Calculated properties

Formula, Symmetry, Case, Functional, Remark, Calculated energy gap [eV], expt.
AuHf5, C2/m, lattice fixed to that of Nb5Au, HSE, -, 0.00, -
Sc2TlRbS4, P-6m2, -, r²SCAN, -, 1.75, -
HgIrBa2N, P4/mmm, -, HISS, -, 0.00, -
HgO, P6_3mc, -, CAM-B3LYP, doubtful, 1.37, HgO (Pnma): band gap 2.15 eV (300 K)
NiCu, Pmma, -, HSE, -, 0.00, -
CaB2O3F2, P31m, -, GGA-PBEsol, -, 6.77, -
SnSc2ZnN4, Pm, -, HSEsol, -, 1.92, -
In2KTlO2, Cm, lattice fixed to that of CsKIn2O2, HSE, -, 0.40, -